According to DD-PBE0 on HSE06 geometries, B on Mg's site next to F on O's site in MgO in Fm-3m (charge -1, spin 1/2, about Cs symmetry, nucleus: Mg with 5 O at 2.02 to 2.42 Å and 1 B at 2.25 Å, 2.25 Å from the atom with the most spin) has a C$_{Q}$(²⁵Mg) of -11.6 MHz and a spin density integrated over the atom's Voronoi cell of 0.083 electrons.